formula; space group; case; functional; remark; A_iso(⁵¹V) [MHz]; b(⁵¹V) (A∥ = a + 2b) [MHz]
magnesium oxide (MgO); Fm-3m; vanadium replacing magnesium, charge +2, spin 1/2, about D4h symmetry, nucleus: V with 6 O at 1.90 to 1.99 Å, part of the defect and with the most spin; PBEsol on HSE06 geometries; "transition-metal guests' couplings missed their lab check; the orbital term is left out, and may be large"; -116; -102
diamond-cubic germanium; Fd-3m; vanadium at an interstitial site, at the measured lattice, charge +2, spin 3/2, about Td symmetry, nucleus: V with 10 Ge at 2.58 to 2.86 Å, part of the defect and with the most spin; PBEsol on HSE06 geometries; "transition-metal guests' couplings missed their lab check; the orbital term is left out, and may be large"; -58.2; 0.00